First-principles data

SnCa₂Se₄(010) (Pbam, #55), 17.5 Å film by HSEsol (remark: doubtful: it includes the strain energy of another functional's geometry) => surface energy σ 0.64 J/m²